Simulation summary

GGA-PBEsol predicts that RuAc2NaSe6 [No. 225] (remark: not the ground state) has a lowest q = 0 optical phonon frequency ν_opt (minus sign if imaginary) of -80.03 cm^-1.

rVV10 gives Ti2SiPTe2 [No. 115] a lowest q = 0 optical phonon frequency ν_opt (minus sign if imaginary) of 66.78 cm^-1.